Calculated properties

compound  space group  system  functional  remark  result  observed
Al$_{2}$Cu$_{4}$MnMg  P4/mmm  constrained to the MgMnCu$_{4}$Zn$_{2}$ lattice  r²SCAN  -  N(E) within ~0.4 eV of E$_{F}$ 0.291 states/eV per atom; largest atomic spin magnetic moment 3.816 Bohr magnetons  -
NiRh$_{5}$Fe$_{2}$  I4/mmm  -  BEEF-vdW  -  N(E) within ~0.4 eV of E$_{F}$ 1.279 states/eV per atom; largest atomic spin magnetic moment 2.956 Bohr magnetons  -
Ti3GaC2  P63/mmc  -  GGA-PBEsol  -  N(E) within ~0.4 eV of E$_{F}$ 0.299 states/eV per atom  -
Pd$_{9}$MnTa$_{2}$  I4/mmm  I4/mmm ordering, 67% unlike pairs  r²SCAN  not the ground state  N(E) within ~0.4 eV of E$_{F}$ 0.490 states/eV per atom; DOS spin polarization near E$_{F}$ 6.96 %; largest atomic spin magnetic moment 4.425 Bohr magnetons; total energy with respect to the P4/mmm-ordered phase 10.61 meV atom⁻¹  -
SnMnSc  Pnma  -  HSE  -  N(E) within ~0.4 eV of E$_{F}$ 0.490 states/eV per atom; largest atomic spin magnetic moment 4.114 Bohr magnetons  -
PdVSi  Pnma  -  HSE03  -  N(E) within ~0.4 eV of E$_{F}$ 0.451 states/eV per atom; DOS spin polarization near E$_{F}$ -10.41 %; largest atomic spin magnetic moment 2.034 Bohr magnetons  -
magnetite (Fe$_{3}$O$_{4}$)  -  -  GGA-PBEsol  -  N(E) within ~0.4 eV of E$_{F}$ 0.507 states/eV per atom; DOS spin polarization near E$_{F}$ -67.14 %; largest atomic spin magnetic moment 3.480 Bohr magnetons  ordered moment 3.6 μB (single crystal, for Fe, 298 K, B (octahedral) site, possibly 1.2% Ti, room temperature uncertain)
Co$_{2}$CaGe$_{2}$  I4/mmm  -  PBEsol+U+SOC  -  N(E) within ~0.4 eV of E$_{F}$ 0.557 states/eV per atom  -
VO$_{2}$  Pa$\bar{3}$  -  SOGGA11  -  N(E) within ~0.4 eV of E$_{F}$ 0.711 states/eV per atom; DOS spin polarization near E$_{F}$ 93.94 %; largest atomic spin magnetic moment 1.066 Bohr magnetons  -
Sn$_{3}$Ge$_{2}$Si  P3m1  -1.5% (0001) biaxial strain  GGA-PBEsol  -  N(E) within ~0.4 eV of E$_{F}$ 0.177 states/eV per atom; strain energy 4.574 meV atom⁻¹; average in-plane stress (σ$_{xx}$ + σ$_{yy}$)/2 (tensile > 0) -1.712 GPa  -
BiTh  R$\bar{3}$m  -  HSEsol+SOC  -  N(E) within ~0.4 eV of E$_{F}$ 0.890 states/eV per atom  -
PbHf$_{2}$KSe$_{6}$  C2/c  -  SG4  -  N(E) within ~0.4 eV of E$_{F}$ 0.329 states/eV per atom  -
TaNb$_{11}$  Cmmm  pressure: 9 GPa  WC  -  N(E) within ~0.4 eV of E$_{F}$ 1.359 states/eV per atom  -
Zr2Ti2Ru3N7  R3m  -0.5% biaxial strain in the (0001) plane  r2SCAN+SOC  -  N(E) within ~0.4 eV of E$_{F}$ 0.300 states/eV per atom  -
Cu$_{3}$W$_{4}$YO$_{12}$  Im$\bar{3}$  constrained to the YCr$_{4}$Cu$_{3}$O$_{12}$ lattice  rMS-RPBEl  -  N(E) within ~0.4 eV of E$_{F}$ 0.387 states/eV per atom  -
PdMn  P4/mmm  -  optB86b-vdW  -  N(E) within ~0.4 eV of E$_{F}$ 0.531 states/eV per atom; largest atomic spin magnetic moment 3.653 Bohr magnetons  PdMn (CuAuI type, P4/mmm): ordered moment 4.4 μB (for Mn, 298 K, neutron diffraction)
Ru$_{2}$Ni$_{4}$CoGe$_{4}$  P3m1  -  GGA-PBEsol  -  N(E) within ~0.4 eV of E$_{F}$ 0.827 states/eV per atom  -
Sc$_{3}$As$_{2}$Se  P6$_{3}$/mmc  uniaxial strain ∥ [0001]: -1.5%  vdW-DF-cx  -  N(E) within ~0.4 eV of E$_{F}$ 0.315 states/eV per atom  -
NiSc$_{5}$  P6$_{3}$/mmc  -  OFR2  -  N(E) within ~0.4 eV of E$_{F}$ 1.640 states/eV per atom  -
NbC  Immm  on the lattice of NbB  r²SCAN  -  N(E) within ~0.4 eV of E$_{F}$ 0.387 states/eV per atom; G$_{H}$ 208.6 GPa; modulus of elasticity (Hill average) 503.5 GPa; ν$_{H}$ 0.207; v$_{L}$ (polycrystal) 8.609 km s⁻¹; transverse sound velocity v$_{t}$ of the polycrystalline aggregate 5.234 km s⁻¹  unstrained NbC (B1, Fm-3m): shear modulus 188 GPa (300 K); unstrained NbC (Fm-3m): Young's modulus 580 GPa; unstrained NbC (fcc, Fm-3m): Poisson's ratio 0.21
W$_{8}$NbMo$_{2}$  C2/m  pressure: 6 GPa  optPBE-vdW  -  N(E) within ~0.4 eV of E$_{F}$ 0.479 states/eV per atom  -
Al$_{9}$Cu$_{4}$Ir$_{2}$  P$\bar{3}$m1  -  MS-PBEl  -  N(E) within ~0.4 eV of E$_{F}$ 0.201 states/eV per atom  -
Ni$_{9}$Co$_{2}$Fe  P4/mmm  pressure: 4 GPa  DFT-LDA  -  N(E) within ~0.4 eV of E$_{F}$ 1.242 states/eV per atom; DOS spin polarization near E$_{F}$ -63.15 %; largest atomic spin magnetic moment 2.663 Bohr magnetons; magnetocrystalline anisotropy energy (MAE, easy axis positive) -0.019 meV atom⁻¹; MAE density (easy axis if positive) -0.310 MJ/m³; M$_{orb}$ for the most magnetic atomic species 0.057 Bohr magnetons  -
RuMnLaP$_{2}$  C2  -  vdW-DF3-opt1  -  N(E) within ~0.4 eV of E$_{F}$ 0.671 states/eV per atom  -